Calculated properties

CaBiSbO6 [P312]
functional: DFT (LDA)
energy of mixing from CaBi2O6 and CaSb2O6 in the P-31m structure: 3.786 meV/atom